DFT results

amorphous SiO2 film surface with an areal OH density of 4.1/nm², reaction C6H6O3P* + H* → PhPO3H2 at a full inhibitor layer of phenylphosphonic acid (bound by PhPO3H2 + OH* → PC6H6O3* + H2O; 3.4 per nm²), slab cell with a surface area of 1.45 nm²; transition-state theory on optB88-vdW//r2SCAN+rVV10 (remark: r2SCAN+rVV10 missed its lab check on layers' densities and losses; one patch of a glass that a learned potential made; the saddle may be that of another motion; the slab has a lower form); Arrhenius activation energy of the forward reaction (250 °C): 2.31 eV; log10 of the rate constant of the forward reaction in s⁻¹ (250 °C): -7.4; log10 of the reverse rate constant in s⁻¹ (250 °C): 10.7
amorphous MoO3 with 4.1 OH per nm² (a model of molybdenum's native oxide), reaction RuCp2 → C10H9Ru* + H* (by C-H scission, and then H2O leaves to the gas, taking the surface's OH with it; RuCp2 = bis(cyclopentadienyl)ruthenium), 1.46 nm² cell, gas at 10 Pa; transition-state theory on optB88-vdW//r2SCAN+rVV10 (remark: r2SCAN+rVV10 missed its lab check on sticking probabilities; a lower path may exist; a spin crossing wasn't calculated; a structure isn't fully relaxed; an electron probably moves on adsorption; from a constrained structure, not a true saddle; its electronic state is in doubt; one patch of a glass that a learned potential made; the adsorbed molecule is an ion; the path was followed in a higher electronic state; with estimated vibrations); Arrhenius activation energy of the reaction from the adsorbed state (250 °C): 1.48 eV; log10 of the rate constant of the reaction from the adsorbed state in s⁻¹ (250 °C): -2.2
amorphous WO3 with 4.1 OH per nm² (a model of tungsten's native oxide), carrying the product of MoF6 → MoF5* + F*, reaction MoF5* + H2 → MoHF4* + HF, 1.46 nm² cell; HSE06-D3(BJ)//r2SCAN+rVV10 (remark: not checked against measurements; one patch of a glass that a learned potential made; the precursor's own reaction is doubtful); reaction energy (from the separated reactants to the separated products): 0.61 eV; reaction energy (from the separated reactants to the separated products, with the surface annealed): 0.53 eV
bare (100) face of TiN, reaction Co(iPr-amd)2 → C16H33CoN4* + H* (by C-H scission, with the H going to the surface's N; Co(iPr-amd)2 = bis(N,N'-diisopropylacetamidinato)cobalt), slab cell with a surface area of 1.78 nm²; r2SCAN+rVV10; length of the new H-N bond in the product: 1.07 Å